The reaction AsH2C(CH3)3(g) → AsHC(CH3)3* + H* (dissociative adsorption) at the two atoms of one dimer (bare As and bare As) on clean GaAs(001)-c(4×4)β surface (central dimer of the block, 1.28 nm² surface cell) was studied in r2SCAN+rVV10, where its R(As-As) in the transition-state geometry, new bond equals 2.75 Å, its R(H-As) in the transition-state geometry, new bond equals 1.79 Å, its d(As–H) at the TS (bond cleaved) equals 1.94 Å and its lower bound on the TS imaginary frequency equals 312 1/cm.